First-principles data

[HSE] CaRh3SiGe (P-6m2, hexagonal): K0 = 160 GPa
[r2SCAN0+SOC] Sn7Se5Te2 (R-3m, rhombohedral): volume = 28.3 Å³/atom